Calculated properties

DFT (PBEsol) gives Pd6NiAl2 (Fmmm, no. 69) a ΔHf of -0.6 eV per atom.
hybrid DFT (HSE06) gives MgIrSn (P4/nmm, no. 129) an elastic constant C33 of 170.7 GPa, an elastic constant C44 of 14.84 GPa and a νH of 0.325.
HISS+SOC predicts that a (100) film of K2NaNbSe4 (about 12 Å thick (on the ordered crystal's own axes), with S for the outermost Se) has an electron affinity of 3.4 eV.
DFT-LDA predicts that the (100) ordered Mg0.5Zn0.5O surface (Pmma, no. 51) (6.4 Å thin film) has a valence band maximum below the vacuum level of 5.5 eV.
DFT (r2SCAN) predicts that a substitutional Pb impurity at the In site (Pb_In) (next to 1 In and 3 S) in ordered In0.75Ga0.25Se0.25S0.75 (Pm, no. 6) (1 out of 12) has a substitution energy E_sub of 1.4 eV.
DFT (PBEsol) predicts that Ca2ScAg3 (P4/mmm, no. 123) has a ΔHf of -0.3 eV per atom.
PBEsol+SOC predicts that a neutral Ga vacancy (site 3 of 3) in Ga3BN3P (P3m1) (32-atom cell) (remark: doubtful: the moment doesn't fit the electron count, so bands are partly filled on this k-mesh) has a net spin magnetization integrated over the cell of 2.001 μB, a largest on-site spin moment of 0.393 μB and a largest single-atom μ_orb (magnitude) of 0.000 μB.
hybrid DFT (HSE06) gives a neutral Sr-on-Gd antisite in Sr2GdRuO6 (P21/c) (40-atom cell) (remark: not the ground state) a theoretical maximum gap around the Fermi energy of 0.732 eV, a theoretical gap between the highest occupied and lowest unoccupied levels of 0.366 eV, a net spin magnetization integrated over the cell of 32 μB and a largest on-site spin moment of 6.914 μB.
hybrid DFT (HSE06) gives AuAgF6 (R-3) a theoretical maximum gap around the Fermi energy of 0.643 eV and a theoretical gap between the highest occupied and lowest unoccupied levels of 0.643 eV.
SevenNet-0 (machine-learned potential) predicts that a neutral interstitial O atom (O_i) in ordered InP0.8As0.2 (C2/m, no. 12) (30-atom supercell, referenced to the pure elements) has a formation energy E_f of -1.6 eV.
DFT (r2SCAN) predicts that the (101) Ag4Cu3 surface (I4/mmm, no. 139) (8.4 Å thin film) has a DOS within ~0.2 eV of EF of 0.292 states/eV per atom.
DFT-LDA predicts that the (010) surface of PuOsB4 (Cmmm) (9.4 Å film) (remark: not the ground state) has a work function φ of 3.4 eV.
DFT (r2SCAN) gives Ga substituting for Si in Ti3FeAl3Si2 (P31m) (1 in 6) a DOS within ~0.4 eV of EF of 0.655 states/eV per atom.
DFT (r2SCAN) predicts that a substitutional Co impurity at the In site (Co_In) in zincblende InP (F-43m, no. 216) (1 out of 16) (remark: doubtful: the moment doesn't fit the electron count, so bands are partly filled on this k-mesh) has a net spin magnetization integrated over the cell of 2.82 μB and a largest on-site spin moment of 2.087 μB.
DFT (PBEsol) gives CoCuInBi (Pmc21, no. 26) a Debye temperature from elastic constants of 206.4 K.
SOGGA11 gives a substitutional Zn impurity at the Mg site (Zn_Mg) in Mg2Pt9Ag (P4/mmm, no. 123) (1 out of 4) a DOS within ~0.4 eV of EF of 0.779 states/eV per atom.